Calculated properties

Formula	Space group	Case	Theory	Remark	Fault energy [mJ/m²]
GaP (gallium monophosphide)	F$\bar{4}$3m	APB on (110), 2% biaxial in-plane compression, following lateral sliding out of the ideal configuration	r²SCAN	not checked against measurements	608